Simulation summary

r2SCAN predicts that tetragonal ordered Mg2In2.5Ga0.5 [P4/mmm] has a number of electrons in occupied 5s states per In atom of 1.4, a band center ε_5s − EF of occupied In states of -5.32 eV, a number of electrons in occupied 5p states per In atom of 2.6, a band center ε_5p − EF of occupied In states of -3.18 eV, a number of electrons in occupied 4s states per Ga atom of 1.4 and a band center ε_4s − EF of occupied Ga states of -4.96 eV.
r2SCAN gives tetragonal PtAsO4 [I41md] an unscreened plasma frequency of 2.94 eV, a root-mean-square Fermi velocity of 3.74 ×10⁵ m/s, a bulk resistivity × electron mean free path of 22.3 ×10⁻¹⁶ Ω m², a smallest intraband plasma frequency of 1.11 eV, a Drude plasma energy (maximum over directions) of 3.52 eV and a ρλ product along the best axis of 15.9 ×10⁻¹⁶ Ω m².